Simulation summary

compound; case; theory; remark; E_B(Si 2p3/2) (adsorbate-free surface E_vac = 0, calibrated to one experimental line) [eV]; Si 2p3/2 chemical shift referenced to the substrate's own Si 2p3/2 line [eV]
unpassivated silicon (100) in the p(2×2) tilted-dimer structure; "surface Si atom (bonded to 3 Si, and to N of the adsorbate; 0.3 Å below the adsorbate-free surface's top heavy atom) beside reacted Ta(NtBu)(NEt2)3 (split into C12H29N3Ta (on Si) and C4H10N (on Si)), coverage 0.42 per nm²"; HSE06 ΔSCF on r²SCAN+rVV10 geometries; "its lab check passed, but had no case like this; other products may be lower"; 105.07; 0.78